gaseous SiF2Br, name: bromodifluorosilyl radical by PBE0-D3(BJ)//ωB97X-D3(BJ) (remark: not checked against measurements) => vertical ionization potential 9.83 eV, vertical EA 1.75 eV, electron affinity E(optimized neutral) − E(optimized anion) 2.64 eV, first VDE of the corresponding monoanion 3.45 eV
diamond cubic elemental silicon, diffusion of Si-site Ga via Si vacancies, path: the lowest for long-range travel, charge 0 by r2SCAN (remark: this method missed its lab check) => migration volume ΔV_m = ∂E_m/∂P -12.8 Å3, lowest slope of migration energy vs. tensile biaxial strain in the (001) plane among hop orientations 78 meV/%, rate of change of the diffusion barrier with equibiaxial tensile strain in the (001) plane, highest value over orientations 115 meV/%, min. dE_m/dε over orientations (uniaxial stress ∥ [110], tensile ε > 0) -34 meV/%, maximum strain derivative of the migration barrier over orientations, uniaxial stress along [110] (tensile strain positive) 117 meV/%
gas-phase dissociative ionization e⁻ + Hf(NH2)2(NMe2)2 → Hf(NH2)2(NMe2) + NMe2⁺ + 2 e⁻ by PBE0-D3(BJ)//ωB97X-D3(BJ) (remark: not checked against measurements; a ground state's spin is unsure; the ion is taken intact, though it has a lower isomer) => minimum energy thermochemically required for the reaction at 0 K 12.56 eV
Zr9Ni11 [I4/m], after r2SCAN structural relaxation by LAK => average Fermi velocity 2.53 ×10⁵ m/s